First-principles data

According to PBE0-D3(BJ)//ωB97X-D3(BJ), the gas-phase dissociative ionization e⁻ + PdMe2(PMe3) → PdMe2 + PMe3⁺ + 2 e⁻ (remark: not checked against measurements) has a thermodynamic threshold (T = 0 K) of 8.95 eV.
At the rev-vdW-DF2 level, SiH3CH3* → SiH2CH3* + H* on Cl-precovered, Si-terminated tetragonal MoSi2(112) (8.1 Cl/nm²) (A = 1.24 nm²) (remark: the layer has a lower arrangement that the search missed; the surface itself rearranges; the layer rearranges into a higher form than its reference, and a lower one may exist; may include a further rebuilding of the surface) shows a stretched Si-H bond length in the TS geometry (bond breaking) of 2.06 angstrom, an imaginary frequency of the transition state (magnitude, rigid slab) of 477 cm-1, a net atomic Bader charges summed over the adsorbate in the transition state of -0.21 e and a ZPE correction to the forward barrier of -0.06 eV.
According to DD-PBE0 on HSE06 geometries, a Mg-for-Hf substitution adjacent to a S-for-O substitution in monoclinic HfO2 (charge -1, spin 1/2, on the O site with 3 Hf at a mean 2.08 Å, about C1 symmetry, nucleus: S with 1 O at 2.31 Å, 1 Mg at 2.36 Å and 3 Hf at 2.47 to 2.88 Å, part of the defect and with the most spin) (remark: this charge is never the stable one; the isotropic part lacks core polarization) has a ³³S hfcc a_iso of 62.4 MHz and a b(³³S) [A∥ = a + 2b] of 50.0 MHz.
According to HISS, N in an interstitial position in ordered Hf0.5Zr0.5O2 (#7) (net magnetization 1 μB (q = 0), 0 μB (q = -1)) has a mass-weighted atomic displacement between the relaxed 0 and -1 charge states of 5.35 amu^½ Å and a maximum ionic displacement between the 0 and -1 charge states of 0.68 angstrom.